r2SCAN meta-GGA gives ScIr2B2 (space group P31) a root-mean-square Fermi velocity of 1.81 10⁵ m/s.